Relaxed structures from a DFT study of the reaction O2* → 2 O* on Ir(211) precovered with 9.1 O per nm²

They can include metastable forms and reference structures, such as a clean host or a free molecule. Learned potentials proposed many of the starting structures, and made any amorphous part.

A slab (Ir72O10), relaxed in rev-vdW-DF2 with the first 36 atoms held:
82
Lattice="10.5678 0 0 -2.1136 10.3543 0 0 0 22.5" pbc="T T F"
Ir 9.511 0.863 6
Ir 7.397 2.589 6
Ir 5.284 4.314 6
Ir 3.17 6.04 6
Ir 1.057 7.766 6
Ir -1.057 9.492 6
Ir 3.523 0 6.788
Ir 1.409 1.726 6.788
Ir -0.705 3.451 6.788
Ir 7.75 5.177 6.788
Ir 5.636 6.903 6.788
Ir 3.523 8.629 6.788
Ir 5.988 0.863 7.575
Ir 3.875 2.589 7.575
Ir 1.761 4.314 7.575
Ir -0.352 6.04 7.575
Ir 8.102 7.766 7.575
Ir 5.988 9.492 7.575
Ir 0 0 8.363
Ir 8.454 1.726 8.363
Ir 6.341 3.451 8.363
Ir 4.227 5.177 8.363
Ir 2.114 6.903 8.363
Ir 0 8.629 8.363
Ir 2.466 0.863 9.151
Ir 0.352 2.589 9.151
Ir 8.806 4.314 9.151
Ir 6.693 6.04 9.151
Ir 4.579 7.766 9.151
Ir 2.466 9.492 9.151
Ir 7.045 0 9.938
Ir 4.932 1.726 9.938
Ir 2.818 3.451 9.938
Ir 0.705 5.177 9.938
Ir -1.409 6.903 9.938
Ir 7.045 8.629 9.938
Ir 9.517 0.839 10.717
Ir 7.393 2.586 10.685
Ir 5.273 4.313 10.705
Ir 3.146 6.023 10.734
Ir 1.032 7.755 10.714
Ir -1.062 9.462 10.726
Ir 5.628 6.899 11.431
Ir 1.407 1.693 11.502
Ir 9.849 3.429 11.461
Ir 7.734 5.175 11.453
Ir 3.503 8.616 11.517
Ir 1.4 10.35 11.471
Ir 5.989 0.875 12.264
Ir 3.883 2.615 12.288
Ir 1.76 4.323 12.29
Ir -0.374 6.03 12.294
Ir 8.098 7.73 12.299
Ir 5.987 9.497 12.294
Ir 10.479 0.018 13.125
Ir 8.467 1.732 13.076
Ir 6.364 3.424 13.072
Ir 4.207 5.183 13.14
Ir 2.112 6.848 13.116
Ir -0.04 8.571 13.191
Ir 0.332 2.607 13.768
Ir 8.763 4.276 13.751
Ir 6.663 5.978 13.785
Ir 4.608 7.775 13.8
Ir 2.562 0.993 13.947
Ir 2.612 9.569 13.963
O -0.826 9.914 14.541
Ir 5.079 1.817 14.631
O 1.42 8.066 14.574
Ir 7.174 0.04 14.668
Ir 2.731 3.52 14.654
Ir 0.611 5.104 14.672
Ir 9.02 6.775 14.695
Ir 7.036 8.601 14.671
O 4.917 6.061 14.884
O 3.795 0.298 15.406
O 4.22 3.107 15.798
O 6.476 1.355 15.895
O 1.844 4.482 16.048
O -0.324 6.099 16.026
O 6.225 9.733 16.029
O 8.101 7.781 16.058
